Simulation summary

LAK gives Sn3Si7C2 (Cm) a near-Fermi-level density of states (DOS, window half-width ≈ 0.4 eV) of 0.214 states/eV per atom.
WC gives NiCuAl2 (P4/mmm) (remark: doubtful: the average over energy may be far from the value at the Fermi level itself, and can even change the other way) a near-Fermi-level density of states (DOS, window half-width ≈ 0.4 eV) of 0.239 states/eV per atom.
MS2 predicts that a substitutional vanadium impurity at the Nb site in trigonal NbSi3C4 (No. 156) (1 out of 4) has a near-Fermi-level density of states (DOS, window half-width ≈ 0.4 eV) of 0.200 states/eV per atom, a spin polarization ratio near the Fermi energy of -9.57 %, a net spin magnetic moment per cell of 1.85 μ_B and a largest local spin magnetic moment μ_spin of 0.628 μ_B.
optB86b-vdW gives Br_S (site 3 of 4) in trigonal Sn2S2SeTe (No. 156) (1 out of 12) a near-Fermi-level density of states (DOS, window half-width ≈ 0.4 eV) of 0.275 states/eV per atom.
r2SCAN+D3(BJ) predicts that hexagonal NbMoSe4 (No. 187) has a near-Fermi-level density of states (DOS, window half-width ≈ 0.4 eV) of 0.392 states/eV per atom.
DFT (PBEsol) gives L12 AgAu3 a near-Fermi-level density of states (DOS, window half-width ≈ 0.4 eV) of 0.271 states/eV per atom, a Hill shear modulus of 30.33 GPa, a polycrystalline Young's modulus (Hill) of 85.61 GPa and a ΔH_mix from the Fm-3m end members Au and Ag of -47.45 meV/atom.
PBE+rVV10L gives Co_Ni (12-fold site) in monoclinic Ni2Cu3Al5 (No. 8) (Co doping level: 25%) a near-Fermi-level density of states (DOS, window half-width ≈ 0.4 eV) of 0.327 states/eV per atom.
r2SCAN meta-GGA gives In3GaTe4 (P-1) a near-Fermi-level density of states (DOS, window half-width ≈ 0.4 eV) of 0.404 states/eV per atom.
DFT-LDA predicts that SiC (C2) has a near-Fermi-level density of states (DOS, window half-width ≈ 0.4 eV) of 0.192 states/eV per atom.
r2SCAN meta-GGA predicts that P_B in hexagonal YRu3B2 (No. 191) (P doping level: 8.33%) has a near-Fermi-level density of states (DOS, window half-width ≈ 0.4 eV) of 0.586 states/eV per atom.
DFT (PBE) gives trigonal In6N5P (No. 156) a near-Fermi-level density of states (DOS, window half-width ≈ 0.4 eV) of 0.066 states/eV per atom.
DFT (PBEsol) gives neutral V_Si (next to 1 Mo, 1 Nb, 5 Si and 3 W) in orthorhombic NbWMoSi6 (No. 42) (27-atom simulation cell) a near-Fermi-level density of states (DOS, window half-width ≈ 0.4 eV) of 0.387 states/eV per atom.
DFT (PBE) predicts that S_P (next to 3 Zn and 6 Zr) in trigonal ZrZnP (No. 157) (1 out of 9) has a near-Fermi-level density of states (DOS, window half-width ≈ 0.4 eV) of 0.589 states/eV per atom.
DFT-LDA gives ScHf5 (P-62m) a near-Fermi-level density of states (DOS, window half-width ≈ 0.4 eV) of 0.834 states/eV per atom.
DFT-LDA gives neutral H_i in cubic MoAl12 (No. 204) (26-atom simulation cell) a near-Fermi-level density of states (DOS, window half-width ≈ 0.4 eV) of 0.300 states/eV per atom.
DFT-LDA predicts that Al_Ni in rammelsbergite (NiAs2) (Al doping level: 25%) has a near-Fermi-level density of states (DOS, window half-width ≈ 0.4 eV) of 0.364 states/eV per atom.